- orthorhombic barium lanthanum aluminum silicide BaLa2Al2Si2 [Immm, orthorhombic], (001) surface: PET-MAD (on structures that it relaxed, not DFT) barrier to splitting gaseous NH3 by a learned potential, which relaxed the structures 0.00 eV, barrier to splitting adsorbed NH3 by a learned potential, which relaxed the structures 0.56 eV